HgAlO2 (#166) (lattice parameters set to AgAlO2 values) was studied in GGA-PBEsol, where its mean distance to the nearest neighbour equals 2.069 Å and its mean distance from the Hg site to its 12 nearest neighbours equals 2.729 Å.
Within DFT-LDA, WMoS4 (#187) is found to have an electron effective mass of 0.53 electron masses.
Li2CuBi (#225) (under an applied pressure of 16 GPa) was studied in PET-MAD-S 1.6 (machine-learned potential) (remark: without LO-TO splitting), where its highest zone-center phonon equals 451 cm⁻¹.
TaNbSi2 (R-3m) (at 4 GPa) was studied in WC, where its density of states within about 0.2 eV of the Fermi level equals 0.630 states/eV per atom and its mean Fermi velocity equals 5.050 10⁵ m/s.
IrRu2NiGe2 (#115) was studied in GGA-PBE, where its formation energy equals 0.0 eV per atom.
Sc2InAl2N5 (R-3m) was studied in r2SCAN meta-GGA, where its volume equals 10 Å³ per atom.
Within PET-OMat-S (machine-learned potential), ZnCdTe2 (P-4m2) (+3.6% biaxial strain in the (001) plane) is found to have an energy relative to the unstrained cell of 11.05 meV/atom and a mean in-plane stress, positive in tension of 1.478 GPa.
Experimentally, unstrained TiN (B1, Fm-3m) has a Debye temperature of 636 K (calorimetric, computed per mole of metal atoms only, low-temperature specific heat). Experimentally, unstrained TiN (cubic, Fm-3m) has a Poisson's ratio of 0.19. Within GGA-PBE, TiN (lattice parameters set to ZrN values) is found to have an elastic constant C44 of 122.4 GPa, a Poisson's ratio (Hill average) of 0.148, a longitudinal speed of sound in a polycrystal of 6.764 km/s, a transverse speed of sound in a polycrystal of 4.347 km/s and an elastic Debye temperature of 620.1 K.